Calculations on HfRuN2 (#51) with r2SCAN+SOC yield a ΔEf of -0.69 eV/atom.

With HSE, we obtain for Co5Pt (#65) a ΔEf of -0.30 eV/atom.

With r2SCAN+SOC, we obtain for Bi2As2STe5 (R3m) (remark: doubtful: it includes the strain energy of another functional's geometry) a ΔEf of -0.06 eV/atom.

Calculations on anti-CdCl2-type Y2C with MS2 (remark: doubtful: it includes the strain energy of another functional's geometry) yield a ΔEf of -0.39 eV/atom.

Calculations on Na4AlInI6 (C2/m) with DFT-LDA yield a ΔEf of -1.20 eV/atom.

Calculations on Ga4PAs2Sb (#111) with r²SCAN yield a ΔEf of -0.37 eV/atom.

With HSE, we obtain for MgSc2HfO6 (#146) a ΔEf of -3.48 eV/atom.

Calculations on CuGa3P2Se2 (#115) with AM05 yield a ΔEf of -0.43 eV/atom.

With RPA@r2SCAN, we obtain for TiWC2 (#160) a ΔEf of -0.57 eV/atom.

Calculations on CaAg2GeS4 (#23) with r²SCAN yield a ΔEf of -0.84 eV/atom.

Calculations on NiZn2Si (I4/mmm) with BLYP yield a ΔEf of 0.11 eV/atom.

Calculations on Zr2TiMnAl3 (#183) with SevenNet-l3i5 (machine-learned potential) (remark: doubtful: this method may have relaxed the cell to another structure than the given one) yield a ΔEf of -0.35 eV/atom.

With SevenNet-l3i5 (machine-learned potential), we obtain for Fe8Sb3As (#107) a ΔEf of 0.01 eV/atom.

Calculations on ScFeGa5 (P4/mmm) with HSE yield a ΔEf of -0.21 eV/atom.

With DFT-LDA, we obtain for TiSnS3Te (#156) a ΔEf of -0.78 eV/atom.

With HSE, we obtain for BaPbHf2O6 (#8) a ΔEf of -2.93 eV/atom.

With SCAN, we obtain for BaHfRuAs2 (I-4m2) (remark: doubtful: it includes the strain energy of another functional's geometry) a ΔEf of -0.95 eV/atom.

With OFR2, we obtain for WRuCoNi (#47) (remark: doubtful: it includes the strain energy of another functional's geometry) a ΔEf of -0.03 eV/atom.

Calculations on Zn4S3Se (#156) with TPSS yield a ΔEf of -0.74 eV/atom.

With DFT-LDA, we obtain for CsRbNa2Ti2O6 (#38) (remark: doubtful: it includes the strain energy of another functional's geometry) a ΔEf of -2.74 eV/atom.

With GGA-PBEsol, we obtain for LuBi3O4Br4 (#107) (remark: doubtful: it includes the strain energy of another functional's geometry) a ΔEf of -1.60 eV/atom.

With TM, we obtain for MgLaZn2Cd (#119) a ΔEf of -0.25 eV/atom.

Calculations on YCuSeTe (#166) with DFT-LDA (remark: doubtful: it includes the strain energy of another functional's geometry) yield a ΔEf of -1.04 eV/atom.

Calculations on CsK3Au2BiSb (Pm) with SevenNet-l3i5 (machine-learned potential) (remark: doubtful: it relaxed to a cell whose proportions differ from the given one's by over 8%) yield a ΔEf of -0.50 eV/atom.

Calculations on Ti3MoC2N2 (#99) with r²SCAN yield a ΔEf of -1.24 eV/atom.

Calculations on Ba2AuSi (R3m) with MS-B86bl yield a ΔEf of -0.54 eV/atom.

With HSE, we obtain for TaSi2C3 (#156) a ΔEf of -0.03 eV/atom.

Calculations on Al3GaS4Te2 (#8) with HSE yield a ΔEf of -0.92 eV/atom.

With GGA-PBEsol, we obtain for RuPdGe2 (#123) a ΔEf of -0.24 eV/atom.

Calculations on HfIr2Zn (#123) with r²SCAN yield a ΔEf of -0.78 eV/atom.

With r²SCAN, we obtain for Ta6CuSn (#200) a ΔEf of 0.08 eV/atom.

Calculations on Mg6SnO8 (#225) with r²SCAN yield a ΔEf of -2.69 eV/atom.